Computed values

CeGd$_{3}$O$_{6}$ (Ia-3) | DFT-HSE06 | calculated smallest valence-to-conduction band separation at the same k-point: 2.63 eV | calculated fundamental gap including spin–orbit effects: 2.60 eV
C40 niobium digermanide | DFT-PBEsol | G-modulus: 117 GPa | modulus of elasticity in tension: 282 GPa
SrV2As2O8 (P4bm) | r²SCAN+U | V/N: 14 A^3/atom
ZrTa$_{2}$C$_{3}$ (Immm) | DFT-r2SCAN | density: 11.60 g cm⁻³ | energy above the lowest-energy combination of other phases: 11 meV atom⁻¹ | cohesive energy (E$_{coh}$): 8.22 eV/atom | density of states at the Fermi level: 0.27 per eV per atom
Ti$_{8}$AlB$_{18}$ (P6/mmm) | DFT-r2SCAN | net magnetic moment μ: 0.0 μB/atom
Ge2As2O7 (P-1) | DFT-r2SCAN | density: 3.86 g cm⁻³ | energy above the lowest-energy combination of other phases: 76 meV atom⁻¹ | cohesive energy (E$_{coh}$): 4.53 eV/atom
PdIn$_{14}$Ge$_{6}$S$_{28}$ (P-1) | r²SCANh | calculated band-gap energy: 1.0 eV
GdCuHg$_{10}$Se$_{4}$S$_{8}$ (P1) | r²SCANh | net magnetic moment μ: 0.3 μB/atom
NaLiRh$_{5}$CuAu$_{4}$In$_{20}$ (Cm) | DFT-r2SCAN | K$_{0}$: 84 GPa
BiMgSbO$_{6}$ (P4$_{2}$nm) | the Wannier-Mott model (on r²SCAN's masses and permittivity) (remark: by the Wannier-Mott model) | calculated exciton binding energy E$_{b}$ accounted for in the optical band gap: 0.13 eV
FeTiMo15S31 (P1), (001) surface | DFT-r2SCAN | adsorption energy of intact H$_{2}$O (r²SCAN): -1.16 eV
OsIr$_{2}$ (031) surface (Immm) | DFT-r2SCAN | E$_{surf}$: 2.8 J m⁻²
AgNi$_{2}$CoO$_{6}$ (001) surface (C2/m), non-spin-polarized | r²SCAN+U+rVV10 | ionization energy: 5.0 eV
K2C6ON8 (Fddd) | DFT-r2SCAN | V/N: 12 A^3/atom
Ni$_{6}$O$_{5}$ (P4/mmm) | DFT-r2SCAN | density: 7.06 g cm⁻³ | energy above the lowest-energy combination of other phases: 46 meV atom⁻¹ | cohesive energy (E$_{coh}$): 4.84 eV/atom | density of states at the Fermi level: 0.07 per eV per atom
LiBeP (P4/nmm) | DFT-HSE06 | calculated band-gap energy: 1.8 eV
Hf$_{6}$Ge$_{11}$ (P1) | a learned potential, on a structure that the potential relaxed and DFT didn't | MLIP-relaxed volume (no DFT relaxation): 18.33 A^3/atom | formation energy from a machine-learning potential on its own relaxed structure without DFT relaxation: -0.486 eV/atom | MLIP energy above competing phases (MLIP-relaxed structure, no DFT relaxation): 76 meV atom⁻¹
Ta$_{15}$SnGeC$_{14}$ (P3m1) | DFT-r2SCAN | net magnetic moment μ: 0.0 μB/atom
La$_{2}$Sn$_{3}$Bi$_{5}$ (Cmmm) | DFT-r2SCAN | density: 9.08 g cm⁻³ | energy above the lowest-energy combination of other phases: 109 meV atom⁻¹ | cohesive energy (E$_{coh}$): 3.32 eV/atom | density of states at the Fermi level: 0.52 per eV per atom
ordered BaSn$_{0.5}$Ge$_{0.5}$O$_{3}$ (Fm-3m) | DFT-r2SCAN | G-modulus: 110 GPa | modulus of elasticity in tension: 271 GPa
Li3NdAs2 (P-3m1) | DFT-r2SCAN (remark: 4f moments left out) | net magnetic moment μ: 0.0 μB/atom
cesium uranate (Pnma) | r²SCAN+rVV10 | V/N: 22 A^3/atom
Sr$_{8}$O$_{7}$ (P4/mmm) | r²SCAN+rVV10 | E$_{surf}$ for the lowest-energy termination of the most easily formed face: 0.53 J m⁻²
LiBaSb (P6$_{3}$/mmc) | DFT-r2SCAN | formation energy per atom: -1.2 eV/atom
cubic rubidium niobate | DFT-PBEsol | formation energy per atom: -2.5 eV/atom
CaLaMgPN$_{4}$ (I-4) | DFT-r2SCAN | V/N: 13 A^3/atom
RuGa2Sb6 (P-1) | r²SCAN+rVV10 | formation energy per atom: -0.1 eV/atom
LiSc5Hf2(AsO4)8 (I-42m), (001) surface | DFT-r2SCAN | E$_{surf}$: 1.7 J m⁻²
SrAgCuGeS$_{4}$ (001) surface (I-4) | r²SCAN+rVV10 (remark: may be polar) | E$_{surf}$: 1.2 J m⁻²
Pt$_{2}$Hf$_{8}$N$_{7}$ (R3m) | DFT-r2SCAN | V/N: 13 A^3/atom
orthorhombic caesium molybdate, interstitial H atom ($\mathrm{H_{i}}$) | r²SCAN, against HSE06's band edges | depth of the donor charge transition level from the CBM: 1.64 eV | E$_{A}$ − E$_{V}$: 4.54 eV | depth of the deepest CTL from the closest band edge: 1.64 eV | formation energy of H_i⁺ at the VBM relative to H$_{2}$ gas: -2.47 eV
Ni$_{2}$SnO$_{4}$ (Fd-3m) | r²SCAN+U+rVV10 | G-modulus: 58 GPa | modulus of elasticity in tension: 158 GPa